Simulation summary

We ran MS0 on Ba3ZrRu2O9 (P63/mmc) (remark: doubtful: it includes the strain energy of another functional's geometry) and found that its formation energy is -2.52 eV/atom.
We ran r²SCAN on the tetragonal SrCoRuGe2 (100) surface (I-4m2, no. 119) (thickness t = 6.2 Å) and found that its work function is 3.89 eV.
We ran r²SCAN on tetragonal Ru3CuAl4 (P4/mmm, no. 123) and found that its lattice constant a is 4.192 Å and its lattice constant c is 5.994 Å.
We ran WC on the tetragonal SrCa2Pd2 (100) surface (P4/mbm, no. 127) (thickness t = 3.9 Å) and found that its work function is 1.46 eV.
We ran SevenNet-l3i5+D3(BJ) (machine-learned potential) on triclinic KC2N5H4O6 (P1, no. 1) (remark: doubtful: it relaxed to a cell whose proportions differ from the given one's by over 8%) and found that its bulk modulus is 15 GPa.
We ran rev-vdW-DF2 on neutral interstitial Ta (Ta_i) in hexagonal MoTaS2Se2 (P-6m2, no. 187) (24-atom supercell) and found that its density of states within about 0.4 eV of the Fermi level is 0.289 states/eV per atom.
When the trigonal In3PAs2 (10-10) surface (P-3m1, no. 164) (thickness t = 10.2 Å) is calculated with MS-B86bl (remark: doubtful: it includes the strain energy of another functional's geometry), the surface energy is 0.58 J/m2.
When the (10-11) surface of rhombohedral calcium zirconium oxide (CaZrO3) (R-3, no. 148) (thickness t = 9.2 Å) is calculated with HSE06, the electron affinity is 1.16 eV.
When the Heusler YPd2Sn (110) surface (thickness t = 9.5 Å) is calculated with r²SCAN, the mean distance to the nearest neighbour is 2.804 Å, the distance between the film's outermost nuclei is 7.676 Å and the shortest distance between two atoms is 2.798 Å.
Measurements on undoped Lu3Al5O12 (garnet, Ia-3d) find a band gap of 7.0 eV. We ran DD-RSH-CAM on Y at the Lu position (Y_Lu) in lutetium aluminum garnet (Lu3Al5O12) (1 of 12 replaced) and found that its computed widest gap near the Fermi level is 8.399 eV and its computed gap between filled and empty levels is 8.399 eV.
We ran MN15 on Hg at the Cu position (Hg_Cu) in delafossite YCuO2 (R-3m, no. 166) (1 of 7 replaced) and found that its computed gap between filled and empty levels is 2.884 eV, its net spin moment of the cell is 1 μB and its largest spin moment on one atom is 0.305 μB.
When tetragonal Cs2SrMgBi2 (P-4m2, no. 115) is calculated with HSE06, the computed widest gap near the Fermi level is 1.060 eV and the computed gap between filled and empty levels is 1.060 eV.